Simulation summary

C (Fd-3m), Y on C's site, charge -1
functional: HSE
remark: from a small supercell, whose images affect the defect strongly
Y–C distance to the 4 nearest C neighbors: 1.96 Å
Y–C bond-stretching stiffness for each of the 4 C atoms closest to Y: 29.7 eV/Å²